| Compound | Space group | Case | Method | Remark | Formation energy E_f [eV] |
|---|---|---|---|---|---|
| K3TeH | No. 221 | neutral V_K, 40-atom cell, chemical potentials of the pure elements | DFT-LDA | doubtful: it includes the strain energy of another functional's geometry | 2.73 |
| TaNbAgS4 | - | neutral V_Nb in a sheet, 28-atom cell, chemical potentials of the pure elements | r²SCAN | - | 4.91 |
| BaMnIrAs2 | I-4m2 | neutral Mn-on-Ir antisite, 25-atom cell, from the pure elements | GGA-PBEsol | not the ground state; doubtful | -0.02 |
| TiCoGe2 | No. 129 | neutral V_Ge (4-fold site), 32-atom cell, chemical potentials of the pure elements | PET-OMAD-S (machine-learned potential) | - | 2.73 |
| Y6SiAs2Se3 | No. 12 | neutral V_Se (site 2 of 2), 36-atom cell, chemical potentials of the pure elements | GGA-PBEsol | - | 4.27 |
| Ta3AlB8 | No. 191 | neutral O_i, 48-atom cell, chemical potentials of the pure elements | r²SCAN | doubtful | -0.54 |
| Ge6SnSe8 | - | neutral Sn_Se (next to 2 Ge and 1 Sn) in a sheet, 30-atom cell, chemical potentials of the pure elements | PET-OMat-S+D3(BJ) (machine-learned potential) | - | 1.36 |
| Ga4AlAs4Sb | No. 160 | neutral V_As (site 2 of 4), 30-atom cell, chemical potentials of the pure elements | r²SCAN | - | 4.51 |
| Nb6RuIn | No. 200 | neutral Nb_Ru, 32-atom cell, chemical potentials of the pure elements | MS-B86bl | doubtful: it includes the strain energy of another functional's geometry | 0.76 |
| W3Mo5 | No. 99 | neutral W_Mo (site 1 of 4), 32-atom supercell, W-rich conditions | optPBE-vdW | doubtful: it includes the strain energy of another functional's geometry | 0.02 |
| TiPt2S2Se4 | No. 164 | neutral V_Ti, 36-atom cell, chemical potentials of the pure elements | r2SCAN+D3(BJ) | - | 7.37 |
| Cd3Zn5S4Se4 | No. 156 | neutral V_Cd (site 2 of 3), 48-atom cell, chemical potentials of the pure elements | N12 | doubtful: it includes the strain energy of another functional's geometry | 2.76 |
| Co3NiSi8 | No. 12 | neutral V_Si (site 4 of 4), 36-atom cell, chemical potentials of the pure elements | r²SCAN | doubtful: it includes the strain energy of another functional's geometry | 2.09 |
| Ag3Zn3Al | No. 176 | neutral Zn_Al, 28-atom cell, chemical potentials of the pure elements | PET-OMAD-S (machine-learned potential) | - | 0.10 |
| In2Ga5As5Sb2 | No. 8 | neutral V_Ga (site 5 of 5), 42-atom cell, chemical potentials of the pure elements | r²SCAN | doubtful | 2.13 |
| Ba4N2HBr | R-3m | neutral Ba vacancy (6-fold site), 32-atom cell, from the pure elements | GGA-PBEsol | - | 3.97 |